Calculated properties

## ZrMoN2 in P31m
DFT (r2SCAN) results
lattice constant a: 5.261 Å
lattice constant c: 5.858 Å

## Zr2TiGa2 in P4/mbm, (100) surface, 10.5 Å film
hybrid DFT (HSE06) results
remark: doubtful: it includes the strain energy of another functional's geometry
surface energy: 2.20 J/m²

## Sc3N2 in P-3m1, C substituting for N, 1 in 14
hybrid DFT (HSE06) results
density of states within about 0.4 eV of the Fermi level: 0.261 states/eV per atom

## Nb7Ir6 in R-3m, (10-11)-oriented surface, film thickness 13.4 Å
PET-OMAD-S (machine-learned potential) results
surface energy: 2.69 J/m²

## PtV2Se6 in C2/m, two-dimensional structure, layer count 1
PBEsol+DMFT results
calculated band gap: 0.00 eV

## MnNb2S6 in C2/m
r2SCAN+rVV10 results
remark: not the ground state
net moment: 0.32 μB per atom

## Ba2Pt6GaAs in R-3m
DFT (r2SCAN) results
energy of formation: -0.78 eV per atom

## CrRuFeGe in R3m, neutral ruthenium-on-chromium antisite, cell size N_atoms = 32
DFT (r2SCAN) results
remark: doubtful: the moment doesn't fit the electron count, so bands are partly filled on this k-mesh
net spin moment of the cell: 2.222 μB
largest spin moment on one atom: 2.421 μB

## RhPd8 in I4/mmm, neutral Pd vacancy (next to 11 Pd and 1 Rh), 27-atom cell
hybrid DFT (HSE06) results
density of states within about 0.4 eV of the Fermi level: 1.214 states/eV per atom

## BaH2O7Cl2 in C2/c, P substituting for O (site 4 of 4), 1 in 14
hybrid DFT (HSE06) results
calculated widest gap near the Fermi level: 2.049 eV
calculated gap between filled and empty levels: 2.049 eV
net spin moment of the cell: 1 μB
largest spin moment on one atom: 0.414 μB

## Na5LaW4O16 in I41/a
hybrid DFT (HSE06) results
calculated widest gap near the Fermi level: 6.475 eV
calculated gap between filled and empty levels: 6.475 eV

## ScAu in Pm-3m, Cd substituting for Sc, 1 in 16
r2SCAN+SOC results
density of states within about 0.4 eV of the Fermi level: 0.645 states/eV per atom

## Hf5NbRu6 in Immm, (001)-oriented surface, film thickness 6.8 Å
hybrid DFT (HSE06) results
remark: doubtful: it includes the strain energy of another functional's geometry
surface energy: 2.48 J/m²

## Nb3Ta2N5 in Cm
AM05 results
density of states within about 0.4 eV of the Fermi level: 0.135 states/eV per atom

## Co2MoSi3 in R3m, (11-20) surface, 3.8 Å film
hybrid DFT (HSE06) results
calculated band gap: 0.00 eV

## Nb3CrAl2C2 in P3m1, (11-20)-oriented surface, film thickness 4.6 Å
hybrid DFT (HSE06) results
remark: doubtful: it includes the strain energy of another functional's geometry
surface energy: 2.63 J/m²